Within PET-OMAD-S (machine-learned potential), Se substituting for As in In3AsSb2 (P-3m1, No. 164) (1 of 4 replaced) is found to have a substitution energy of -0.79 eV.
Ga substituting for Cd (next to 1 S and 3 Se) in HgCd2S2Se (P3m1) (1 in 8) was studied in SevenNet-l3i5 (machine-learned potential), where its substitution energy equals -0.12 eV.
F substituting for O in PdCoOS (R3m, No. 160) (1 of 7 replaced) was studied in LAK (remark: doubtful: it includes the strain energy of another functional's geometry), where its substitution energy equals -0.95 eV.
P substituting for C in Ag2Mg2CO (R3m) (under -0.8% of biaxial strain in the (0001) plane (on the ordered crystal's own axes), 1 in 4) was studied in PET-OMAD-S (machine-learned potential), where its substitution energy equals -2.27 eV.
Within rSCAN, O substituting for N in wurtzite AlN (1-in-18 doping, with +0.75% equibiaxial strain parallel to (0001)) (remark: doubtful: it includes the strain energy of another functional's geometry) is found to have a substitution energy of 0.66 eV.
Al substituting for Si in Cr3Si (Pm-3n) (1 in 8) was studied in LAK (remark: doubtful: it includes the strain energy of another functional's geometry), where its substitution energy equals 0.96 eV.
Within DFT (PBEsol), P substituting for Ge (site 1 of 7) in SnGe7C4 (Cm, No. 8) (1 of 21 replaced) is found to have a substitution energy of 0.83 eV.
Within PBE+D3(BJ), Te substituting for Se in TiSSe (P3m1, No. 156) (1 of 9 replaced) is found to have a substitution energy of 0.61 eV.
Within DFT (PBEsol), substitutional Cd in hcp Al (1 of 48 replaced) is found to have a substitution energy of 0.69 eV.
Nb substituting for Zr in strontium zirconium titanium oxide (Sr2ZrTiO6) (I4/m, No. 87) (1 of 4 replaced) was studied in DFT (PBEsol), where its substitution energy equals 1.99 eV.
Al substituting for Si (site 4 of 10) in Ge2Si5 (R3m, No. 160) (1 of 30 replaced) was studied in DFT (PBEsol) (remark: doubtful), where its substitution energy equals 0.62 eV.
Hg substituting for Cd (site 3 of 3) in cadmium zinc telluride (CdZnTe2) (P3m1, No. 156) (1 of 12 replaced) was studied in PBE+D3 (remark: doubtful: it includes the strain energy of another functional's geometry), where its substitution energy equals 0.68 eV.
N substituting for S (next to 3 Ti) in TiMoS4 (P-6m2) (1 in 16) was studied in DFT-LDA (remark: doubtful: it includes the strain energy of another functional's geometry), where its substitution energy equals 0.56 eV.
Ge substituting for In (next to 2 As and 2 Sb) in In2Ga3AlSbAs5 (Cm, No. 8) (1 of 6 replaced) was studied in PBE+D3 (remark: doubtful), where its substitution energy equals 0.38 eV.
Ti substituting for Ta in TaWSi4 (Cmmm) (1 in 6) was studied in PET-OMAD-S (machine-learned potential), where its substitution energy equals -0.14 eV.
F substituting for O (next to 2 Ti) in barium lead titanium oxide (BaPbTi2O6) (I4mm, No. 107) (1 of 24 replaced) was studied in DFT (r2SCAN) (remark: doubtful: it includes the strain energy of another functional's geometry), where its substitution energy equals -0.23 eV.
Within MACE-MPA-0 (machine-learned potential), Si substituting for As in Ga4P2AsSb (R3m, No. 160) (1 of 4 replaced) is found to have a substitution energy of 0.87 eV.
Within DFT (PBE), P substituting for As in InGaAsSb (P3m1) (1 in 9) (remark: doubtful: it includes the strain energy of another functional's geometry) is found to have a substitution energy of 0.19 eV.
Ag substituting for Zn in magnesium zinc oxide (MgZnO2) (P3m1, No. 156) (1 of 9 replaced) was studied in DFT (PBE), where its substitution energy equals 3.84 eV.
Within RPBE, Sb substituting for Si in orthorhombic MgSiN2 (Pna21) (1 in 8) (remark: doubtful: it includes the strain energy of another functional's geometry) is found to have a substitution energy of 6.49 eV.
P substituting for S in wurtzite ZnS (P63mc, No. 186) (1 of 18 replaced) was studied in PET-MAD-S 1.6 (machine-learned potential), where its substitution energy equals 2.31 eV.
Within DFT-LDA, Ag substituting for Cu (site 1 of 2) in Cu2ZnGeSe4 (I-4, No. 82) (1 of 8 replaced) is found to have a substitution energy of 0.33 eV.
Within DFT-LDA, In substituting for Ge in Ti2SiGe (Pmmm) (1 in 8) (remark: doubtful: it includes the strain energy of another functional's geometry) is found to have a substitution energy of 1.07 eV.
Within PET-OMat-S (machine-learned potential), Cu substituting for Pt in L12 Fe3Pt (Pm-3m) (1 in 8) is found to have a substitution energy of 0.91 eV.